DFT results

formula & space group & system & functional & surface energy γ [J/m²] \\
\hline
NaCu$_2$SiS$_2$F$_3$(100) surface & P$\bar{4}$ & - & DFT (r2SCAN) & 0.68 \\
L-antimony(III) oxide fluoride(101) surface & - & - & DFT (r2SCAN) & 0.15 \\
Zn2AuInTe4 & I-4 & (100) surface & DFT (r2SCAN) & 0.51 \\
CrVON & Pmm2 & (010) surface & DFT (r2SCAN) & 1.39 \\